Simulation summary

ScInN2 (Pmm2), neutral Sc vacancy (site 1 of 3), 24-atom cell | HSE06 (remark: doubtful: the moment doesn't fit the electron count, so bands are partly filled on this k-mesh) | theoretical largest gap near EF: 1.411 eV | theoretical E_LUMO − E_HOMO: 0.000 eV | net spin magnetisation per cell: 2.499 μ_B | max. atomic spin moment ms: 0.419 μ_B
NbS2 (I41/amd), (001) surface, 7.2 Å film | RPBE | theoretical Eg: 0.0 eV; vs experiment: bulk NbS2 (phase not stated): band gap 0 eV (a metal, no gap)
TiTaSiGe (Pmm2) | rev-vdW-DF2 | average DOS within approximately ±0.4 eV of the Fermi level: 0.520 states/eV per atom | Voigt–Reuss–Hill shear modulus: 60.40 GPa | modulus of elasticity (Hill average): 159.8 GPa
ZrTiN2 (No. 123), (110) slab, 4.5 Å thick film | GGA-PBE | theoretical Eg: 0.0 eV
PtCuO2 (No. 53) | GGA-PBE (remark: doubtful: it includes the strain energy of another functional's geometry) | ΔHf: -0.4 eV/atom
D022 VPd3 (I4/mmm), (100) surface, 7.6 Å film | PBE+rVV10L | total magnetic moment per atom: 0.2 μB/atom
Ag3In2BiO6 (No. 12), (010) slab, 15.3 Å thick film | GGA-PBEsol | electron affinity (EA): 3.6 eV
Ta2NbCN2 (Amm2) | PW91 (remark: doubtful: the average over energy may be far from the value at the Fermi level itself, and can even change the other way) | average DOS within approximately ±0.4 eV of the Fermi level: 0.240 states/eV per atom